First-principles data

BLYP run on RuGeSi in P4/nmm (remark: without LO-TO splitting) finished: top zone-centre optical mode = 388 cm^-1
MACE-MPA-0 (machine-learned potential) run on CoAg2Al2 in R3m (remark: without LO-TO splitting) finished: top zone-centre optical mode = 240 cm^-1
DFT-PBEsol run on Na4InBr5 in I4/m (remark: without LO-TO splitting) finished: top zone-centre optical mode = 168 cm^-1
MACE-MPA-0 (machine-learned potential) run on Co2Cu5 in R-3m (remark: without LO-TO splitting) finished: top zone-centre optical mode = 237 cm^-1
DFT-PBEsol run on MgCdSeTe in R3m (remark: without LO-TO splitting) finished: top zone-centre optical mode = 245 cm^-1
DFT-PBEsol run on ZrTiNbN3 in C2/c (remark: without LO-TO splitting) finished: top zone-centre optical mode = 614 cm^-1
SevenNet-0 (machine-learned potential) run on CsAgBiCl6 in C2 (remark: without LO-TO splitting) finished: top zone-centre optical mode = 243 cm^-1
DFT-PBEsol run on Ag2Cr2SnS6 in C2/m (remark: without LO-TO splitting) finished: top zone-centre optical mode = 398 cm^-1
DFT-PBEsol run on Y3PdAl3Si2 in P-62m (remark: without LO-TO splitting) finished: top zone-centre optical mode = 324 cm^-1
MEAM (force field) run on MnCo3 in I4/mmm (remark: without LO-TO splitting) finished: top zone-centre optical mode = 244 cm^-1
DFT-PBEsol run on La9Ga4 in I4/m (remark: without LO-TO splitting) finished: top zone-centre optical mode = 147 cm^-1
SevenNet-l3i5 (machine-learned potential) run on HfTi2VO8 in Immm (remark: without LO-TO splitting) finished: top zone-centre optical mode = 772 cm^-1
DFT-PBEsol run on Cs2TaBr6 in Fm-3m (remark: without LO-TO splitting) finished: top zone-centre optical mode = 206 cm^-1
PET-OMat-S (machine-learned potential) run on Cu2ZnSiSSe3 in Cm (remark: without LO-TO splitting) finished: top zone-centre optical mode = 432 cm^-1
SevenNet-0 (machine-learned potential) run on MgPtCuIn in F-43m (remark: without LO-TO splitting) finished: top zone-centre optical mode = 218 cm^-1
MACE-MPA-0 (machine-learned potential) run on CoAl5 in P-3m1 (remark: without LO-TO splitting) finished: top zone-centre optical mode = 277 cm^-1